orthorhombic In4AlAs2Sb3 [No. 44] by r²SCAN → aggregate shear-wave velocity V_S 2.228 km/s, Debye temperature (elastic) 234.8 K
cubic Ba2WTiO6 [No. 225] by r2SCAN+rVV10 → V/N 13 Å3/atom
trigonal GaBN2 [No. 156], -1% equibiaxial strain in (0001) by DFT-LDA (remark: doubtful) → effective mass of electrons 0.52 mₑ
triclinic Ta2Mo8AlNi [No. 2] by PET-OMat-S (machine-learned potential) → enthalpy of formation 0.0 eV/atom
orthorhombic In6P4SbAs [No. 21] by GFN1-xTB (tight binding) → Debye temperature (elastic) 193.3 K
orthorhombic MnSeO4 (manganese selenate) [No. 63], -2.25% equibiaxial strain in (001), other strain components zero by revTPSS → magnetization M 0.8 μB per atom
L21 InMnAu2 by TM → enthalpy of formation -0.1 eV/atom
orthorhombic Cr5Mn [No. 65] by PET-OMat-S (machine-learned potential) → B_0 181 GPa
hexagonal U3O8 (triuranium octaoxide) [No. 189] by GGA-PBEsol → cell length a 6.760 Å, lattice parameter c 4.124 Å, mass density 8.566 g/cm3, average nearest-neighbor distance ⟨d_NN⟩ 2.105 Å [expt.: U3O8 (α, Amm2): density 8.3 g/cm³ (theoretical density)]
trigonal ZrNbGaC [No. 164], P3m1 site ordering, fraction of unlike pairs = 0% by r²SCAN → mass density 7.038 g/cm3, average nearest-neighbor distance ⟨d_NN⟩ 2.395 Å
orthorhombic FeNbGe2 [No. 59], UUDD spin arrangement by rev-vdW-DF2 → largest atomic spin magnetic moment 2.127 μ_B, energy relative to the FM-initialized state 120.6 meV per Fe atom
cubic Zr4Co7Ge6 [No. 229] by DFT-LDA (remark: doubtful: it includes the strain energy of another functional's geometry) → enthalpy of formation -0.7 eV/atom
triclinic C8H10ClNO [No. 2] by GW (G₀W₀@r2SCAN) → calculated lowest direct bandgap 5.500 eV
trigonal BaScCoO6 [No. 149] by BEEF-vdW → N(E) within ~0.2 eV of E_F 0.663 states/eV per atom, spin polarization near E_F -99.98 %, largest atomic spin magnetic moment 1.442 μ_B
monoclinic WMoP2Sb2 [No. 8], +2.4% equibiaxial strain in (001) by SCAN → N(E) within ~0.2 eV of E_F 0.214 states/eV per atom
trigonal CsRbTeSe [No. 156] by r²SCAN → calculated energy band gap 1.0 eV